## an extra Pt atom in hydrogenated amorphous silicon nitride (SiN:H) with 20% H, charge 0, mean over cells' lowest sites
r²SCAN results
remark: this method missed its lab check; the glass is a bond-switching model
d_min(Pt–X), X = any neighbouring atom: 1.69 Å